Compound; System; Method; Cu-H distance (new bond in the first product) [Å]; Cu-H Mayer bond order (new bond in the first product); Hirshfeld charge on the Cu in the first product [e]; Al-O distance (new bond in the second product) [Å]; Al-O Mayer bond order (new bond in the second product); Hirshfeld charge on the Al in the second product [e]
gas-phase ligand exchange Cu(hfac)(cod) + AlH3 → CuH(cod) + AlH2(hfac); cod: 1,5-cyclooctadiene, hfac: hexafluoroacetylacetonate; ωB97X-D3(BJ); 1.54; 1.00; 0.15; 1.87; 1.28; 0.45